Simulation summary

We ran TASK on ordered Na0.25Li0.75O (P-1) (P-1 configuration, 56% heteroatomic pairs) and found that its effective mass of electrons is 1.31 m_e.
When ordered W0.75Mo0.25N (Fdd2) is calculated with PET-OMAD-S (machine-learned potential), the heat of formation is -0.36 eV atom⁻¹.
When BaLa5S8 (I-4) is calculated with DFT-HSE06, the cell volume per atom is 24.4 Å3/atom.
When Cd6SSe4Te (P3m1) is calculated with DFT-PBEsol, the heat of formation is -0.52 eV atom⁻¹.
When Hf4Co2NiPt (Pm) (P = 10 GPa) is calculated with DFT-r2SCAN, the longest Ni bond length in the first coordination shell is 2.682 angstrom and the relative volume change is -5.069 %.
We ran HSE06+BSE on HP3-SiS2 and found that its electron–hole binding energy of the lowest direct excitonic state is 0.346 eV, its EX (lowest bright state) is 4.080 eV and its n at 589 nm including e–h interaction is 2.486.
We ran DFT-HSE06 on BiIrF6 (R-3) and found that its calculated energy band gap is 3.52 eV.
When NpCuNO (P4/nmm) is calculated with DFT-PBEsol, the calculated density is 12.02 g cm⁻³, the ⟨dNN⟩ is 2.215 angstrom, the lattice constant a is 3.449 angstrom, the c is 7.677 angstrom and the mean N-site bond distance (CN = 4) is 2.195 angstrom.